Calculated properties

r2SCAN+rVV10 gives the neutral Se vacancy (VSe) in ScGeSe$_3$ (R-3) (Se-rich) a defect formation enthalpy ΔH$_f$ of 2.2 eV.